When Mg6CuGa in I4/mmm is calculated with DFT-r2SCAN, the electronic density of states at the Fermi level N(E_F) is 0.34 per eV per atom.
When La8PdAs3Te4 in R-3m is calculated with r2SCAN+rVV10, the electronic density of states at the Fermi level N(E_F) is 0.48 per eV per atom.
When Ti3CrB4 in Pm is calculated with DFT-r2SCAN, the electronic density of states at the Fermi level N(E_F) is 0.38 per eV per atom.
We ran DFT-r2SCAN on ScZrInAl in P4mm and found that its electronic density of states at the Fermi level N(E_F) is 0.70 per eV per atom.
We ran DFT-r2SCAN on Fe3AuO in Cmcm and found that its electronic density of states at the Fermi level N(E_F) is 0.35 per eV per atom.
When CaMgZnGa2 in I-4m2 is calculated with DFT-r2SCAN, the electronic density of states at the Fermi level N(E_F) is 0.43 per eV per atom.
We ran DFT-r2SCAN on Hf2NiRh5 in Pbam and found that its electronic density of states at the Fermi level N(E_F) is 0.69 per eV per atom.
We ran DFT-r2SCAN on Au4BiSb in Amm2 and found that its electronic density of states at the Fermi level N(E_F) is 0.36 per eV per atom.
We ran DFT-r2SCAN on ScMgGe in P-62m and found that its electronic density of states at the Fermi level N(E_F) is 0.34 per eV per atom.
When Ba2PdCu3Sn4 in P-4m2 is calculated with DFT-r2SCAN, the electronic density of states at the Fermi level N(E_F) is 0.47 per eV per atom.
We ran DFT-r2SCAN on Y2PtCu3Al4 in P-4m2 and found that its electronic density of states at the Fermi level N(E_F) is 0.44 per eV per atom.
When Sc7Sn3C2 in Cmmm is calculated with DFT-r2SCAN, the electronic density of states at the Fermi level N(E_F) is 0.42 per eV per atom.
We ran DFT-r2SCAN on In3ZrS6 in P2_1/m and found that its electronic density of states at the Fermi level N(E_F) is 0.095 per eV per atom.
We ran r2SCAN+U+rVV10 on K3Co2Br8 in R-3m and found that its electronic density of states at the Fermi level N(E_F) is 0.57 per eV per atom.
When Rh5In2As in Pbam is calculated with DFT-r2SCAN, the electronic density of states at the Fermi level N(E_F) is 0.74 per eV per atom.
We ran DFT-r2SCAN on Y12Cu6Bi in Im-3 and found that its electronic density of states at the Fermi level N(E_F) is 0.86 per eV per atom.
When MgCuGa2 in Cmcm is calculated with DFT-r2SCAN, the electronic density of states at the Fermi level N(E_F) is 0.19 per eV per atom.
We ran DFT-r2SCAN on TiRhSi2 in Pnma and found that its electronic density of states at the Fermi level N(E_F) is 0.46 per eV per atom.
When Cs2Tl3OsO6 in C2/m is calculated with DFT-r2SCAN, the electronic density of states at the Fermi level N(E_F) is 0.24 per eV per atom.
When Mg9Sn5 in R-3 is calculated with DFT-r2SCAN, the electronic density of states at the Fermi level N(E_F) is 0.005 per eV per atom.
We ran DFT-r2SCAN on BaMoFeP2 in I-4m2 and found that its electronic density of states at the Fermi level N(E_F) is 0.37 per eV per atom.
We ran DFT-r2SCAN on Sc2ZrCo in Cmcm and found that its electronic density of states at the Fermi level N(E_F) is 0.81 per eV per atom.
We ran DFT-r2SCAN on HfVAl in Cmcm and found that its electronic density of states at the Fermi level N(E_F) is 0.55 per eV per atom.
When Ca8Mg2Ga in C2/m is calculated with DFT-r2SCAN, the electronic density of states at the Fermi level N(E_F) is 0.93 per eV per atom.